First-principles data

Calculations on the reaction HF(g) → HF(surface, split or whole) on rearranged form of fluorinated rutile TiO2(110), with terminal F and bridging F, after adsorbing 3.5 HF per nm² (1.15 nm² cell) with r²SCAN+rVV10 (remark: not checked against measurements; a rebuilt layer, which a real surface needn't reach; sensitive to the slab's thickness) yield a ΔEr averaged over coverage from 0 to this value of -0.95 eV and a mean energy change of the reaction on going from 1.7 nm⁻² to this coverage of -0.95 eV.
Calculations on a C atom (in C11H13Hf; bonded to H, 2 C and Hf; one of 10 alike) of reacted HfCp2Me2 (split into C11H13Hf (on O) and CH3 (on Mo)) on O(2×1)/Mo(110) with threefold-hollow adsorption at θ_O = 0.5 (coverage 0.89 × 10¹⁴ cm⁻²) with PBEsol ΔSCF on r²SCAN+rVV10 geometries (remark: not checked against measurements; other products may be lower) yield a core-level C 1s binding-energy shift (relative to C bonded to H, 2 C and Hf in gaseous HfCp2Me2, after adding the adsorbate-free surface's work function) of -0.46 eV.
With r²SCAN+rVV10, we obtain for the reaction [C4H7O2]* + HfCl4 → Cl* + [C4H7O2]HfCl3 at a full inhibitor layer of butanoic acid (bound by nPrCOOH + NH2* → C4H7O2* + NH3; 4.3 per nm²), less one molecule per cell, on amorphous Si3N4 with surface densities of 4.3 NH2 and 4.3 NH per nm² (cell footprint 1.16 nm²) (remark: not checked against measurements; an unconfirmed saddle; its edge-sharing tetrahedra may be unusually reactive; one patch of a glass that a learned potential made; the slab has a lower form) a transition-state level, with the zero of energy at the separated reactants of 0.50 eV and an activation barrier from the adsorbed state of 1.99 eV.
With RPBE//rev-vdW-DF2, we obtain for the reaction Ru(Me-amd)* + O* → Ru* + CH3NC(CH3)(O)NCH3* on Ru(10-11) (Me-amd: N,N'-dimethylacetamidinate) (remark: this method puts whole depositions too far uphill) a ΔrE for separately adsorbed species of 0.76 eV.
Calculations on the reaction CoCp(CO)2 → Co(C5H5)(CO)* + CO (CoCp(CO)2 = dicarbonyl(cyclopentadienyl)cobalt) on amorphous SiO2 with 4.1 OH per nm² (1.45 nm² cell, gas at 10 Pa) with transition-state theory on r²SCAN+rVV10 (remark: this method missed its lab check on sticking probabilities; one patch of a glass that a learned potential made; the slab has a lower form; with estimated vibrations) yield a log10 of the pre-exponential factor for the reaction from the adsorbed state in s⁻¹ at 250 °C of 13.4 and a log10 k_fwd (k_fwd in s⁻¹, adsorbed reactant) at 250 °C of -7.6.
Calculations on the reaction Co(Cp)* + H* → Co* + CpH* on Co/Si-terminated CoSi(100) with harmonic transition-state theory on optB88-vdW//rev-vdW-DF2 (remark: the same calculation in rev-vdW-DF2 missed its lab check on barriers; the saddle is only one stage's, and another may be higher; DFT didn't follow the whole path) yield a log10 of the site-normalized forward rate constant in s⁻¹ at unit coverages, 200 °C of -21.0, a log10 of the site-normalized forward rate constant in s⁻¹ at unit coverages, 300 °C of -15.3, a log10 of the site-normalized forward rate constant in s⁻¹ at unit coverages, 400 °C of -11.2 and a log10 of the reverse reaction rate per site in s⁻¹ at unit coverages and 300 °C of -0.8.
Calculations on β-TiCu3 (r2SCAN-relaxed structure, a < c < b) with r2SCAN yield an average carrier speed at the Fermi level of 3.46 ×10⁵ m/s.
Calculations on the gas-phase dissociative ionization e⁻ + InF3(NHMe2) → InF3⁺ + HNMe2 + 2 e⁻ with B2GP-PLYP-D3(BJ)//ωB97X-D3(BJ) (remark: not checked against measurements) yield a 0 K thermochemical limit for the reaction of 14.89 eV.
With ωB97M-V//ωB97X-D3(BJ), we obtain for gaseous WO2Cl⁻ (singlet, anion of: chlorodioxotungsten) a triplet energy relative to the singlet (without ZPE) of 0.47 eV.
Calculations on the aqueous cleavage of the Si-O bond of Si(OH)2-O in the ring Si(OH)2O(Si(OH)2O)3 (a cluster model of SiO2) by water (3 further explicit waters, in pure water, associative path) with ωB97M-V/SMD//B3LYP-D4 (remark: this method missed its lab check) yield a reactant complex (RC) electronic energy relative to infinitely separated reactants of -64.0 kJ/mol, an electronic energy of the Si–O bond-forming first transition state with respect to the separated reactants of -19.4 kJ/mol, a relative electronic energy of the first intermediate (adduct, separated reactants = 0) of -25.4 kJ/mol, an electronic energy of the second saddle point (H transfer) relative to the separated-reactant asymptote of 6.4 kJ/mol, an E_elec rel. to isolated reactants (2nd intermediate, adduct) of 1.6 kJ/mol and a ΔE(TS3, H transfer) relative to isolated reactants of 17.3 kJ/mol.
Calculations on an O atom (neighbours Ga at 1.84 Å (which has 3 O), In at 2.14 Å (5 O), In at 2.17 Å (5 O); 2.83 Å from the defect) at interstitial H (charge -1; as H on metal; nearest metals Ga at 1.6 Å, Zn at 2.1 Å, Ga at 3.2 Å, Zn at 3.4 Å and In at 3.7 Å) in low-density a-InGaZnO4 model with ρ = 4.75 g·cm⁻³ with r²SCAN ΔSCF (remark: not checked against measurements; a learned potential made the glass; usually not the lowest form at this charge; without the cell's charged background, about 0.2 eV higher per unit of positive charge) yield a core-electron binding energy shift ΔCEBE of O 1s from the O mean in the defect-free film of -0.88 eV.
Calculations on a vacancy of Al in alpha-Al2O3 (space group R-3c) (net spin 1 μB at charge -2 and 0 μB at charge -3) with r2SCAN (remark: less sure for a partly filled level; such energies were too low in their lab check) yield a photon energy of vertical emission on electron capture at charge -2, if radiative of 5.28 eV, a vertical absorption energy for exciting an electron from the defect at charge -3 to the conduction band of 6.42 eV, an Eem for hole capture at q = -3 (vertical, if radiative) of 0.73 eV and a vertical excitation energy from the VBM to the defect level, initial charge state -2 of 1.87 eV.